DFT results

formula  space group  system  method  remark  result  expt.
monoclinic C₅Ge₃Pb₈  No. 6  10 GPa  r2SCAN  -  mass density 10.54 g/cm^3; average nearest-neighbour interatomic distance 2.162 Å; d_avg (Pb site to first-shell neighbours) 2.333 Å  -
Cu2CaGeTe4  I-42m  at 4 GPa  PBEsol  -  mass density 6.433 g/cm^3; average nearest-neighbour interatomic distance 2.665 Å; mean Ca-site bond distance (CN = 4) 3.204 Å  -
trigonal CrN₄V₂W  No. 164  -  PBE  -  mass density 9.151 g/cm^3; average nearest-neighbour interatomic distance 2.074 Å; cell parameter a 2.767 Å; c-axis length 10.77 Å; mean V-site bond distance (CN = 6) 2.063 Å  -
cubic Ru  No. 225  -  PBE  -  mass density 12.14 g/cm^3; average nearest-neighbour interatomic distance 2.694 Å; cell parameter a 3.809 Å; mean Ru-site bond distance (CN = 12) 2.694 Å  Ru (hexagonal, P63/mmc): density 12.4 g/cm³
monoclinic CdMn₂S₄Zn  No. 6  -  PBE  not the ground state  mass density 3.824 g/cm^3; average nearest-neighbour interatomic distance 2.412 Å; cell parameter a 6.899 Å; lattice parameter b 3.995 Å; c-axis length 6.964 Å; conventional unit-cell parameter β 109.8 deg  -
rhombohedral As₇Ga₃Sb₄  No. 160  -  PBE  -  mass density 4.792 g/cm^3; average nearest-neighbour interatomic distance 2.607 Å; cell parameter a 4.000 Å; c-axis length 91.57 Å; mean Sb-site bond distance (CN = 4) 2.955 Å  -
hexagonal FeSe  No. 194  -  rev-vdW-DF2  -  mass density 7.347 g/cm^3; average nearest-neighbour interatomic distance 2.492 Å; cell parameter a 3.766 Å; c-axis length 4.961 Å; minimum pair distance r_min around Fe sites 2.480 Å  density 6.7 g/cm³ (hexagonal, 298 K), a = 3.64, c = 5.96 Å (NiAs type)
orthorhombic Cs₃Nb₂O₉Ta  No. 65  -  PBEsol  -  mass density 7.312 g/cm^3; average nearest-neighbour interatomic distance 2.218 Å; cell parameter a 5.796 Å; lattice parameter b 17.39 Å; c-axis length 4.098 Å; mean Cs-site bond distance (CN = 12) 2.898 Å  -
triclinic HfN₄O₂Si₂Ti  No. 1  -  PBE  -  mass density 4.443 g/cm^3; average nearest-neighbour interatomic distance 1.746 Å; cell parameter a 5.300 Å; lattice parameter b 5.439 Å; c-axis length 5.574 Å; mean Ti-site bond distance (CN = 4) 1.932 Å  -
cubic perovskite AlLaO₃  -  +1% biaxial strain parallel to (001)  PBEsol  -  mass density 6.558 g/cm^3; average nearest-neighbour interatomic distance 2.043 Å; shortest Al–neighbor distance in the first coordination shell 1.871 Å; maximum first-shell Al–neighbour separation r_max 1.902 Å; lattice strain perpendicular to the (001) planes -0.694 %  unstrained AlLaO3 (rhombohedral perovskite, R-3c): density 6.51 g/cm³
tetragonal AsCsMn  No. 129  -  PBEsol  -  mass density 4.182 g/cm^3; average nearest-neighbour interatomic distance 2.812 Å; cell parameter a 4.078 Å; c-axis length 12.55 Å; mean Cs-site bond distance (CN = 13) 3.912 Å  -
hexagonal diamond Si  P63/mmc  -  PBEsol  -  mass density 2.325 g/cm^3; average nearest-neighbour interatomic distance 2.349 Å; cell parameter a 3.826 Å; c-axis length 6.327 Å; mean Si-site bond distance (CN = 4) 2.353 Å  a = 3.8, c = 6.28 Å (δ-Si, α-La type, decompressed from β-Si); Si (α): density 2.33 g/cm³ (298 K)
tetragonal O₉Pb₃Ti₂Zr  No. 123  -  PBEsol  -  mass density 8.220 g/cm^3; average nearest-neighbour interatomic distance 2.128 Å; cell parameter a 4.017 Å; c-axis length 11.93 Å; mean Zr-site bond distance (CN = 6) 2.046 Å  -
cubic AlFeMnPt  No. 216  -  PBEsol  -  mass density 10.89 g/cm^3; average nearest-neighbour interatomic distance 2.545 Å; cell parameter a 5.877 Å; mean Pt-site bond distance (CN = 8) 2.545 Å  -
rhombohedral AgBiS₂  No. 166  P3̄m1 starting geometry  PBEsol  -  mass density 7.450 g/cm^3; average nearest-neighbour interatomic distance 2.744 Å; cell parameter a 3.989 Å; c-axis length 18.48 Å; minimum pair distance r_min around Bi sites 2.827 Å  a = 4.07, c = 19.06 Å (β, matildite); AgBiS2 (matildite, P-3m1): density 6.99 g/cm³ (calculated from cell, X-ray)
orthorhombic SSe₄Sn₅  No. 71  -  r2SCAN  -  mass density 5.851 g/cm^3; average nearest-neighbour interatomic distance 2.971 Å; cell parameter a 4.226 Å; lattice parameter b 5.983 Å; c-axis length 21.13 Å; mean Sn-site bond distance (CN = 6) 2.990 Å  -
hexagonal B₂N₃Sb  No. 194  -  rev-vdW-DF2  -  mass density 4.401 g/cm^3; average nearest-neighbour interatomic distance 1.811 Å; cell parameter a 3.133 Å; c-axis length 16.46 Å; mean Sb-site bond distance (CN = 3) 1.809 Å  -
Ga4AlIn3P8  R3m  -  LDA  -  mass density 4.330 g/cm^3; average nearest-neighbour interatomic distance 2.370 Å; cell parameter a 7.858 Å; c-axis length 19.33 Å; mean P-site bond distance (CN = 4) 2.411 Å  -
FeCoPd2  Pmmm  -  PBEsol  -  mass density 10.50 g/cm^3; average nearest-neighbour interatomic distance 2.626 Å; cell parameter a 2.640 Å; lattice parameter b 3.705 Å; c-axis length 5.297 Å; mean Pd-site bond distance (CN = 12) 2.636 Å  -
monoclinic Ag₅In₃O₄  No. 12  -  PBE  -  mass density 6.439 g/cm^3; average nearest-neighbour interatomic distance 2.139 Å; cell parameter a 11.71 Å; lattice parameter b 7.577 Å; c-axis length 6.421 Å; conventional unit-cell parameter β 120.9 deg  -
trigonal CoMnNi  No. 156  -  PBE  -  mass density 8.476 g/cm^3; average nearest-neighbour interatomic distance 2.410 Å; cell parameter a 3.994 Å; c-axis length 2.447 Å; mean Mn-site bond distance (CN = 8) 2.426 Å  -
trigonal O₃P₂  No. 164  -  PBEsol  -  mass density 2.164 g/cm^3; average nearest-neighbour interatomic distance 1.630 Å; cell parameter a 3.828 Å; mean P-site bond distance (CN = 7) 2.296 Å  O3P2 (monoclinic, P21/m): density 2.136 g/cm³ (293 K)
tetragonal CCd₂Fe₆N  No. 123  -  PBE  -  mass density 8.180 g/cm^3; average nearest-neighbour interatomic distance 2.111 Å; cell parameter a 3.899 Å; c-axis length 7.823 Å; mean Fe-site bond distance (CN = 2) 1.952 Å  -
trigonal BeCu₃O₄  No. 156  -  PBEsol  -  mass density 5.617 g/cm^3; average nearest-neighbour interatomic distance 1.801 Å; cell parameter a 2.908 Å; c-axis length 10.64 Å; mean Cu-site bond distance (CN = 4) 1.921 Å  -